Relaxed structures from a DFT study of Cl on Te's site next to P on Te's site in ZnTe (F-43m)

They can include metastable forms, forms that only their symmetry keeps from distorting, and reference structures, such as a clean host or a free molecule. Many lattices were held, and may come from another functional. Learned potentials proposed many of the starting structures, and made any amorphous part.

A supercell with the defect (1 Cl, 1 P, 30 Te and 32 Zn atoms), relaxed in r2SCAN:
64
Lattice="0 0 12.2279 0 12.2279 0 -12.2279 0 0" pbc="T T T"
Zn -3.027 3.09 0.026
Zn -6.123 6.112 0.01
Zn -6.124 12.217 0.001
Zn -12.048 6.316 0.149
Zn -9.31 8.987 0.134
Te -10.69 1.538 1.524
Te -4.571 1.526 1.532
Te -7.673 4.623 1.547
Te -1.471 4.66 1.541
P -10.651 7.622 1.479
Te -7.667 10.67 1.502
Te -1.493 10.674 1.536
Te -4.555 7.659 1.553
Zn -11.768 9.263 2.598
Zn -9.324 6.315 2.874
Zn -9.152 0.002 3.041
Zn -12.219 3.08 3.049
Zn -6.134 3.074 3.031
Zn -3.103 6.054 3.048
Zn -6.139 9.186 3.046
Zn -3.03 0.002 3.054
Te -10.713 4.667 4.534
Te -7.664 7.631 4.542
Te -7.64 1.535 4.585
Te -1.516 1.539 4.578
Te -4.592 4.577 4.61
Te -10.7 10.672 4.555
Te -4.547 10.665 4.571
Cl -1.692 7.458 4.784
Zn -3.059 3.04 6.117
Zn -9.209 3.095 6.083
Zn -6.161 6.122 6.095
Zn -0.025 6.083 6.131
Zn -9.155 9.162 6.082
Zn -6.107 12.213 6.104
Zn -0.003 12.225 6.084
Zn -3.101 9.143 6.16
Te -10.7 1.523 7.631
Te -4.583 1.513 7.645
Te -7.655 4.58 7.64
Te -10.724 7.652 7.611
Te -7.641 10.689 7.635
Te -1.507 10.66 7.614
Te -1.546 4.579 7.652
Te -4.595 7.603 7.659
Zn -12.206 3.075 9.185
Zn -6.118 3.059 9.17
Zn -9.188 6.111 9.172
Zn -3.042 6.115 9.213
Zn -12.217 9.176 9.197
Zn -6.13 9.169 9.185
Zn -9.175 12.219 9.176
Zn -3.047 12.213 9.16
Te -7.64 1.527 10.7
Te -1.522 1.531 10.7
Te -10.716 4.623 10.732
Te -4.581 4.579 10.717
Te -7.658 7.643 10.715
Te -1.483 7.623 10.727
Te -10.663 10.664 10.726
Te -4.573 10.689 10.703
Zn -9.164 3.087 12.215
Zn -3.023 9.165 12.208
Zn -12.209 12.225 12.204

A supercell with the defect (1 Cl, 1 P, 30 Te and 32 Zn atoms), relaxed in HSE06:
64
Lattice="0 0 12.2279 0 12.2279 0 -12.2279 0 0" pbc="T T T"
Zn -3.025 3.089 0.028
Zn -6.122 6.113 0.011
Zn -6.122 12.219 0.001
Zn -12.049 6.312 0.145
Zn -9.303 8.984 0.132
Te -10.69 1.538 1.523
Te -4.572 1.527 1.532
Te -7.673 4.624 1.549
Te -1.472 4.659 1.537
P -10.653 7.622 1.481
Te -7.667 10.671 1.498
Te -1.497 10.679 1.534
Te -4.556 7.661 1.552
Zn -11.775 9.266 2.605
Zn -9.322 6.311 2.88
Zn -9.147 0.004 3.04
Zn -12.218 3.08 3.048
Zn -6.134 3.076 3.032
Zn -3.101 6.056 3.045
Zn -6.141 9.187 3.047
Zn -3.031 0.002 3.054
Te -10.712 4.665 4.536
Te -7.663 7.63 4.544
Te -7.638 1.536 4.586
Te -1.518 1.541 4.577
Te -4.592 4.578 4.61
Te -10.698 10.677 4.556
Te -4.547 10.665 4.572
Cl -1.692 7.458 4.783
Zn -0.002 -0.001 6.083
Zn -3.061 3.037 6.119
Zn -9.208 3.093 6.082
Zn -6.16 6.12 6.098
Zn -0.025 6.082 6.133
Zn -9.155 9.16 6.083
Zn -6.106 12.212 6.104
Zn -3.097 9.139 6.159
Te -10.701 1.524 7.631
Te -4.585 1.513 7.646
Te -7.656 4.58 7.64
Te -10.726 7.653 7.611
Te -7.642 10.689 7.634
Te -1.508 10.662 7.612
Te -1.547 4.577 7.653
Te -4.596 7.603 7.66
Zn -12.205 3.074 9.186
Zn -6.119 3.059 9.171
Zn -9.189 6.111 9.172
Zn -3.043 6.113 9.214
Zn -12.217 9.179 9.199
Zn -6.13 9.169 9.185
Zn -9.176 12.217 9.176
Zn -3.046 12.212 9.16
Te -7.641 1.527 10.7
Te -1.524 1.532 10.698
Te -10.718 4.622 10.731
Te -4.582 4.578 10.717
Te -7.656 7.643 10.712
Te -1.484 7.622 10.725
Te -10.662 10.664 10.727
Te -4.573 10.69 10.702
Zn -9.161 3.088 12.216
Zn -3.023 9.164 12.207
Zn -12.209 12.226 12.203

A supercell with the defect (1 Cl, 1 P, 30 Te and 32 Zn atoms), relaxed in PBEsol:
64
Lattice="0 0 12.2279 0 12.2279 0 -12.2279 0 0" pbc="T T T"
Zn -3.025 3.091 0.028
Zn -6.123 6.113 0.011
Zn -12.046 6.316 0.146
Zn -9.3 8.991 0.129
Te -10.688 1.543 1.521
Te -4.572 1.527 1.532
Te -7.675 4.627 1.548
Te -1.469 4.662 1.539
P -10.642 7.623 1.473
Te -7.664 10.673 1.497
Te -1.49 10.685 1.525
Te -4.557 7.661 1.551
Zn -11.746 9.291 2.575
Zn -9.322 6.315 2.882
Zn -9.144 0.011 3.033
Zn -12.219 3.083 3.048
Zn -6.137 3.075 3.03
Zn -3.112 6.048 3.049
Zn -6.139 9.19 3.044
Zn -3.03 0.003 3.052
Te -10.715 4.667 4.536
Te -7.663 7.632 4.541
Te -10.687 10.684 4.549
Te -7.638 1.537 4.585
Te -1.516 1.54 4.576
Te -4.599 4.57 4.614
Te -4.547 10.665 4.572
Cl -1.722 7.422 4.822
Zn -3.061 3.035 6.119
Zn -9.211 3.094 6.082
Zn -6.163 6.121 6.098
Zn -0.035 6.075 6.142
Zn -9.157 9.16 6.08
Zn -6.107 12.211 6.103
Zn -0.003 12.226 6.08
Zn -3.107 9.134 6.168
Te -10.701 1.522 7.632
Te -4.586 1.511 7.647
Te -7.658 4.579 7.64
Te -10.726 7.652 7.611
Te -7.642 10.687 7.634
Te -1.506 10.66 7.613
Te -1.55 4.567 7.663
Te -4.603 7.599 7.669
Zn -12.204 3.071 9.189
Zn -6.12 3.059 9.17
Zn -9.191 6.112 9.17
Zn -3.043 6.111 9.216
Zn -12.216 9.178 9.197
Zn -6.133 9.17 9.187
Zn -9.174 12.218 9.173
Zn -3.045 12.212 9.158
Te -7.64 1.526 10.699
Te -1.522 1.532 10.699
Te -10.716 4.624 10.733
Te -4.583 4.577 10.72
Te -7.659 7.642 10.714
Te -1.481 7.621 10.727
Te -10.659 10.663 10.726
Te -4.572 10.689 10.702
Zn -12.203 0.003 12.198
Zn -9.16 3.09 12.212
Zn -3.021 9.164 12.206
Zn -6.119 12.22 12.225

A supercell with the defect (1 Cl, 1 P, 30 Te and 32 Zn atoms), relaxed in RPBE:
64
Lattice="0 0 12.2279 0 12.2279 0 -12.2279 0 0" pbc="T T T"
Zn -3.023 3.089 0.027
Zn -6.123 6.115 0.009
Zn -6.124 12.219 0
Zn -9.316 8.979 0.147
Zn -12.048 6.308 0.152
Te -10.691 1.533 1.523
Te -4.574 1.529 1.53
Te -1.467 4.658 1.534
P -10.66 7.613 1.495
Te -4.56 7.665 1.548
Te -7.674 10.669 1.494
Te -1.503 10.669 1.545
Te -7.675 4.626 1.551
Zn -11.81 9.228 2.64
Zn -9.322 6.307 2.883
Zn -12.219 3.076 3.046
Zn -6.131 3.08 3.032
Zn -3.094 6.067 3.04
Zn -6.145 9.191 3.043
Zn -9.156 12.223 3.045
Zn -3.035 0.005 3.052
Te -10.706 4.662 4.531
Te -7.664 7.628 4.541
Te -7.639 1.535 4.584
Te -1.517 1.54 4.577
Te -4.586 4.584 4.609
Te -10.707 10.669 4.563
Te -4.55 10.666 4.569
Cl -1.645 7.505 4.731
Zn -0.004 0 6.086
Zn -3.06 3.04 6.117
Zn -9.21 3.093 6.082
Zn -6.16 6.123 6.097
Zn -0.017 6.092 6.121
Zn -3.089 9.142 6.148
Zn -9.153 9.162 6.084
Zn -6.106 12.213 6.102
Te -10.7 1.523 7.634
Te -4.583 1.514 7.645
Te -7.656 4.58 7.64
Te -1.544 4.584 7.645
Te -10.722 7.656 7.614
Te -7.641 10.69 7.635
Te -1.504 10.659 7.616
Te -4.59 7.603 7.656
Zn -12.207 3.076 9.182
Zn -6.118 3.06 9.169
Zn -9.19 6.113 9.173
Zn -3.041 6.114 9.213
Zn -12.216 9.178 9.205
Zn -6.128 9.168 9.182
Zn -9.177 12.217 9.178
Zn -3.044 12.212 9.157
Te -7.641 1.528 10.7
Te -1.521 1.529 10.7
Te -10.721 4.624 10.734
Te -4.581 4.578 10.717
Te -7.662 7.648 10.717
Te -1.48 7.615 10.731
Te -10.656 10.659 10.736
Te -4.573 10.692 10.701
Zn -9.164 3.087 12.215
Zn -3.024 9.165 12.203
Zn -12.214 12.215 12.21
